{"formula": "La₃Au", "sg": "P4/mmm", "xc": "PET-OMat-S (machine-learned potential)", "energy of formation [eV/atom]": -0.39}